tetragonal ZrPt<sub>6</sub>Al in P4/mmm by HSE06 → frequency of the lowest Γ-point optical mode (negative values denote imaginary frequencies) 84.08 cm^-1
trigonal HgCdSeTe in P3m1 by Stillinger-Weber (force field) → frequency of the lowest Γ-point optical mode (negative values denote imaginary frequencies) 32.91 cm^-1
trigonal LuCu<sub>3</sub>P<sub>2</sub> in P-3m1 by PET-OMat-S (machine-learned potential) → frequency of the lowest Γ-point optical mode (negative values denote imaginary frequencies) 83.67 cm^-1
orthorhombic Ca<sub>2</sub>Rh in Pnma by PET-OMat-S (machine-learned potential) → frequency of the lowest Γ-point optical mode (negative values denote imaginary frequencies) 44.79 cm^-1
orthorhombic RbMg<sub>3</sub>CdP<sub>3</sub> in Pmm2 by r2SCAN → frequency of the lowest Γ-point optical mode (negative values denote imaginary frequencies) 39.22 cm^-1
tetragonal Sc<sub>2</sub>ZrCo<sub>3</sub> in P4/mmm by PBEsol → frequency of the lowest Γ-point optical mode (negative values denote imaginary frequencies) 91.08 cm^-1
tetragonal Ca<sub>3</sub>Ga in P4/mmm by HSE06 → frequency of the lowest Γ-point optical mode (negative values denote imaginary frequencies) 88.15 cm^-1
hexagonal FePdNi in P-6m2 by MACE-MPA-0 (machine-learned potential) → frequency of the lowest Γ-point optical mode (negative values denote imaginary frequencies) -44.58 cm^-1
tetragonal FeCo<sub>2</sub>Ni in I-4m2 by PBEsol → frequency of the lowest Γ-point optical mode (negative values denote imaginary frequencies) 209.7 cm^-1
monoclinic Zr<sub>2</sub>FeSi<sub>2</sub> in C2/m by PBEsol → frequency of the lowest Γ-point optical mode (negative values denote imaginary frequencies) 131.3 cm^-1
rhombohedral Zr<sub>4</sub>Te<sub>3</sub>SeH<sub>4</sub>I<sub>4</sub> in R3m by rVV10 → frequency of the lowest Γ-point optical mode (negative values denote imaginary frequencies) 82.22 cm^-1
K2TaNbO6 in Cm by PBEsol → frequency of the lowest Γ-point optical mode (negative values denote imaginary frequencies) 78.08 cm^-1, mean clamped-ion dielectric constant 5.515, static refractive index n(0) averaged over directions 2.348; vs measured: KTa0.5Nb0.5O3 (alloy): refractive index 2.275 (film, at 488 nm)
tetragonal ordered MnGe<sub>0.5</sub>Sn<sub>0.5</sub> in P4/mmm by PBEsol (remark: not the ground state) → frequency of the lowest Γ-point optical mode (negative values denote imaginary frequencies) -240.1 cm^-1
CaLaCo4As4 in P4/mmm by HSE06 → frequency of the lowest Γ-point optical mode (negative values denote imaginary frequencies) 75.06 cm^-1
rhombohedral Ta<sub>2</sub>MoCo<sub>9</sub> in R3m by EAM (force field) → frequency of the lowest Γ-point optical mode (negative values denote imaginary frequencies) 81.52 cm^-1
tetragonal CuCoSe<sub>2</sub> in P-4m2 by r2SCAN+rVV10 (remark: not the ground state; doubtful) → frequency of the lowest Γ-point optical mode (negative values denote imaginary frequencies) 109.2 cm^-1